DFT results

| Compound | System | Functional | Remark | Isotropic component of the ⁹¹Zr hyperfine tensor [MHz] |
|---|---|---|---|---|
| monoclinic ZrO2 | La substitutional on Zr next to a Nb substitutional on Zr, charge +1, spin 1/2, about C1 symmetry, nucleus: Zr with 7 O at 2.03 to 2.32 Å, 2.23 Å from the atom with the most spin | PBEsol on HSE06 geometries | a lower, rearranged state exists; the isotropic part is numerically unsure by about 3 MHz; the isotropic part lacks core polarization | -2.07 |